compound & space group & theory & remark & energy relative to the lonsdaleite structure [meV/atom] \\
\hline
cubic silicon & #206 & RPBE & doubtful: it includes the strain energy of another functional's geometry & 164.9 \\